DFT results

* clean W(110), N atom (in C2H6N; bonded to 2 C, and to 2 W of the surface) of the adsorbed product of the step SiMe3(NMe2) → SiMe3* + NMe2*, surface concentration Γ = 0.88 nm⁻²: r2SCAN on r2SCAN+rVV10 geometries (remark: the product may have lower forms) initial-state Bader charge of N (no core hole) -1.23 e, QTAIM charge of N in the presence of the core hole, including the hole's charge -1.21 e, screening electrons gained by the adsorbate with the core hole (Bader count, which overstates charge transfer) 0.57
* tetragonal polymorph of HfO2 (P42/nmc) with cerium replacing 6.25% of the host cations, epitaxially strained to the (111) plane of the polar phase at +1% biaxial strain, in its own lowest-energy orientation, single Hf30Ce2O64 SQS: r2SCAN+rVV10 (remark: the tetragonal cell is distorted, and is tetragonal only on average; the atoms moved further after the cell was relaxed, which leaves some stress) effective coordination number around Ce 7.4, mean Ce bond length 2.295 angstrom, effective coordination number around Hf 6.4, mean Hf bond length 2.126 angstrom, effective coordination number around O 3.2, mean O bond length 2.136 angstrom
* clean MgO(100) slab, reaction Mg* + Hacnac(g) → Mg(acnac)* + H* (on O) (acnac = 4-iminopent-2-en-2-olate) at a top Mg atom (originally bonded to 5 O), 1.41 nm² slab cell: HSE06-D3(BJ)//r2SCAN+rVV10 (remark: not checked against measurements) reaction energy of ligand uptake -1.16 eV
* bond-breaking step that turns adsorbed Ti(NH)I3 into adsorbed Ti(NH)I2 plus iodine adatom on N/Ti-terminated TiN(100): optB88-vdW//rev-vdW-DF2 (remark: the same calculation in rev-vdW-DF2 missed its lab check) E_a from the adsorbed reactant 0.43 eV
* m-HfO2, N_O–V_O, charge 0, spin 1/2, on the O site with 4 Hf at a mean 2.20 Å and the O site with 3 Hf at a mean 2.08 Å, about C1 symmetry, nucleus: O with 4 Hf at 2.15 to 2.28 Å, 6.05 Å from the atom with the most spin: HSE06 hybrid DFT a_iso(¹⁷O) -9.48 MHz, ¹⁷O anisotropic hfi parameter (A∥ − a)/2 -1.03 MHz, ¹⁷O nuclear quadrupole coupling e²Qq/h -0.98 MHz, η_Q 0.50, Voronoi spin population of the atom 0.007 electrons, integrated s spin density inside the atomic PAW sphere 0.001 electrons
* wurtzite GaN (space group P63mc), O on N's site next to a vacancy of Ga, in its lowest form at each charge: HSE06 hybrid DFT (remark: not checked against measurements) lowest eigenvalue of the elastic dipole tensor in charge state -1, with the Fermi level at the VBM (positive for lattice expansion) 0.2 eV, intermediate principal value of the elastic dipole tensor (positive = expansive) for charge state -1, Fermi level at the VBM 3.5 eV, highest principal component of the elastic dipole tensor, P_max (charge state -1, Fermi level at the valence band maximum, positive for expansion of the host) 4.5 eV
* oxygen vacancy (V_O) in amorphous indium gallium zinc oxide with In:Ga:Zn = 4:2:3, average over sites: DD-PBE0 (remark: a learned potential made the glass; not checked against measurements) minimum activation energy for a single vacancy jump, charge state +2 0.60 eV
* Mg on Ga's site with added H near the interface of amorphous SiO2 on amorphous InGaZnO4 (model 2), 3.9 Å into the amorphous InGaZnO4 from interface 1: r2SCAN meta-GGA (remark: one site in one model; one charge is only metastable; the glass itself may hold the carrier; the same calculation in HSE06 missed its lab check) (+1/0) charge transition level above the VBM of amorphous InGaZnO4 -0.30 eV
* amorphous In-Ga-Zn oxide (In:Ga:Zn = 2:1:1), In atom (bonded to 5 O and 1 H; to 6 O without the defect; 1.98 Å from the defect) at an O vacancy holding one H (charge -1; as H on metal; the missing O was bonded to 2 In and 2 Zn; nearest metals Zn at 1.5 Å, In at 2.1 Å, In at 2.2 Å, Zn at 2.4 Å and In at 3.4 Å): r2SCAN meta-GGA (remark: not checked against measurements; a learned potential made the glass; it may ionize in a larger cell; metals trap two of the electrons, and in HSE06 such forms are almost never as stable as charge +1; without the cell's charged background, about 0.2 eV higher per unit of positive charge; with the core hole its sign may differ) initial-state In 1s core-level binding energy shift relative to the In average in the defect-free film 0.38 eV, initial-state In 1s core-level binding energy shift relative to the same atom in the defect-free structure 0.30 eV
* H/Si(001)-(2×1) (fully covered apart from the reacting sites), band of the antisymmetric deformation of SiH3 bonded to Ge (mixed with the antisymmetric deformation of SiH3 bonded to Si; 2 modes per cell) at the reacting site after the step Si2H6(g) → SiH3* + SiH3* (at neighbouring atoms of two dimers in one row (bare Si and bare Ge)), 2.4 nm² per periodic cell: DFT (PBEsol) (remark: not checked against measurements; the product may have lower forms) out-of-plane IR intensity per cell 0.3 km/mol
* 5-layer-thick WS2 film stacked AbA-CaC-AcA-CaC-AbA, site letters run upward through the stack, cations lowercase and anions uppercase: r2SCAN+rVV10 (remark: not checked against measurements) valence band maximum at the Γ point with respect to the top-surface vacuum level -5.378 eV, wavefunction weight on layer 1 from the bottom at the valence band edge E_v 7 %, wavefunction weight on layer 2 from the bottom at the valence band edge E_v 26 %, wavefunction weight on layer 3 from the bottom at the valence band edge E_v 34 %, wavefunction weight on layer 4 from the bottom at the valence band edge E_v 26 %, wavefunction weight on layer 5 from the bottom at the valence band edge E_v 7 %
* reaction HiPr-amd* → iPr-amd* + H* on Al/Ni-terminated NiAl(110), HiPr-amd: N,N'-diisopropylacetamidine, iPr-amd: N,N'-diisopropylacetamidinate: harmonic transition-state theory on rev-vdW-DF2 (remark: this method missed its lab check on barriers) log10 of the forward rate constant in s⁻¹ at 200 °C 7.7, log10 of the forward rate constant in s⁻¹ at 300 °C 8.5, log10 of the forward rate constant in s⁻¹ at 400 °C 9.1, log10 of the reverse reaction rate per site in s⁻¹ at unit coverages and 300 °C 6.0, log₁₀ of the surface reaction probability per collision from the gas phase at 300 °C 0.0